Computed values

- tetragonal Cu4As (space group I4/m), ε_[110] = -2.4%, uniaxial: r2SCAN lowest q = 0 optical phonon frequency ν_opt (minus sign if imaginary) 105.3 1/cm
- tetragonal GaMnV (space group I4mm), ε_[001] = +1.5%, uniaxial: PBEsol lowest q = 0 optical phonon frequency ν_opt (minus sign if imaginary) 184.9 1/cm
- cubic SnAu4Mg3 (space group Im-3m): PBEsol lowest q = 0 optical phonon frequency ν_opt (minus sign if imaginary) 13.73 1/cm
- trigonal IrLaSr (space group P3m1): HSE06 lowest q = 0 optical phonon frequency ν_opt (minus sign if imaginary) 80.71 1/cm
- Y4Rh4PbSi3 (space group I4mm): r2SCAN lowest q = 0 optical phonon frequency ν_opt (minus sign if imaginary) 76.80 1/cm
- orthorhombic Pt5Ta (space group Cmmm): PBEsol lowest q = 0 optical phonon frequency ν_opt (minus sign if imaginary) 95.94 1/cm
- tetragonal RhSc4Mg3 (space group P4/mmm): SevenNet-0 (machine-learned potential) (remark: doubtful: it relaxed to a cell whose proportions differ from the given one's by over 8%) lowest q = 0 optical phonon frequency ν_opt (minus sign if imaginary) 50.51 1/cm
- orthorhombic V3C2N (space group Immm), biaxial ε_∥ = +1.5%, (001) plane: MACE-MPA-0 (machine-learned potential) lowest q = 0 optical phonon frequency ν_opt (minus sign if imaginary) 75.13 1/cm
- tetragonal Cu4Ti3 (space group I4/mmm), +1% strain along [001], no Poisson relaxation: MACE-MPA-0 (machine-learned potential) lowest q = 0 optical phonon frequency ν_opt (minus sign if imaginary) 105.1 1/cm
- β-CdAg2I4 (space group I-42m): vdW-DF-cx lowest q = 0 optical phonon frequency ν_opt (minus sign if imaginary) 25.09 1/cm
- rhombohedral MoNbCN (space group R3m), at the lattice parameters of NbZrCN: PBEsol lowest q = 0 optical phonon frequency ν_opt (minus sign if imaginary) 129.8 1/cm
- cubic PtPdSb (space group F-43m): HSE06 lowest q = 0 optical phonon frequency ν_opt (minus sign if imaginary) 133.1 1/cm
- tetragonal InZrTi (space group I4mm): PBEsol lowest q = 0 optical phonon frequency ν_opt (minus sign if imaginary) 149.8 1/cm
- hexagonal GaLa2Si2Ge (space group P-6m2): PET-OMat-S (machine-learned potential) lowest q = 0 optical phonon frequency ν_opt (minus sign if imaginary) -49.99 1/cm
- Sr2NH (space group P-3m1): PET-MAD-S 1.6 (machine-learned potential) lowest q = 0 optical phonon frequency ν_opt (minus sign if imaginary) 107.2 1/cm
- SrCuO2 (space group Cmcm), -3% biaxial strain in the (010) plane: PET-OMAD-S (machine-learned potential) lowest q = 0 optical phonon frequency ν_opt (minus sign if imaginary) 79.30 1/cm
- orthorhombic Ga2InP3 (space group C222_1): r2SCAN lowest q = 0 optical phonon frequency ν_opt (minus sign if imaginary) 74.83 1/cm, lattice thermal conductivity at 300 K, averaged over x, y and z 42.16 W/mK, average κ_L at 300 K (isotopically pure) 43.47 W/mK
- alpha′-Ag3In (space group Pm-3m), +1.12% shear strain between [001] and [110]: PET-MAD-S 1.6 (machine-learned potential) lowest q = 0 optical phonon frequency ν_opt (minus sign if imaginary) 91.97 1/cm
- GdOF (space group P4/nmm): PBEsol lowest q = 0 optical phonon frequency ν_opt (minus sign if imaginary) 88.55 1/cm
- rock-salt ZnO (space group Fm-3m), ε_[001] = +0.5%, uniaxial: rigid-ion Morse (force field) lowest q = 0 optical phonon frequency ν_opt (minus sign if imaginary) 311.8 1/cm
- tetragonal W8SiGe3 (space group P422): HSE06 lowest q = 0 optical phonon frequency ν_opt (minus sign if imaginary) 86.03 1/cm
- tetragonal GaInAu2Te4 (space group I-42m), at the lattice parameters of Ag2InGaTe4: PBEsol lowest q = 0 optical phonon frequency ν_opt (minus sign if imaginary) 17.33 1/cm
- orthorhombic BiGa2SbS8 (space group Cmmm): PBEsol lowest q = 0 optical phonon frequency ν_opt (minus sign if imaginary) -103.0 1/cm
- Au2CaSnS3Te (space group Cm): r2SCAN lowest q = 0 optical phonon frequency ν_opt (minus sign if imaginary) 30.84 1/cm
- trigonal Al2Ga3TlP6 (space group P3m1): GFN1-xTB (tight binding) lowest q = 0 optical phonon frequency ν_opt (minus sign if imaginary) 31.47 1/cm
- orthorhombic Ag2CaGeS4 (space group I222): PBEsol lowest q = 0 optical phonon frequency ν_opt (minus sign if imaginary) 46.68 1/cm
- tetragonal GaAlS5 (space group I-4): HSE06 lowest q = 0 optical phonon frequency ν_opt (minus sign if imaginary) -146.8 1/cm
- tetragonal GaNi2Pd (space group P4/mmm), at the lattice parameters of PdNi2Al: r2SCAN lowest q = 0 optical phonon frequency ν_opt (minus sign if imaginary) 126.0 1/cm
- CCl2F2 (space group Fdd2), at 3 GPa: r2SCAN+D3(BJ) lowest q = 0 optical phonon frequency ν_opt (minus sign if imaginary) 16.79 1/cm
- orthorhombic AlCo2Ti2 (space group Immm): PBEsol lowest q = 0 optical phonon frequency ν_opt (minus sign if imaginary) 117.4 1/cm
- trigonal ZrHfSe2Te2 (space group P-3m1), biaxial ε_∥ = +0.5%, (0001) plane: r2SCAN+D3(BJ) lowest q = 0 optical phonon frequency ν_opt (minus sign if imaginary) 21.40 1/cm
- trigonal SnTe2 (space group P-3m1): LDA lowest q = 0 optical phonon frequency ν_opt (minus sign if imaginary) 106.7 1/cm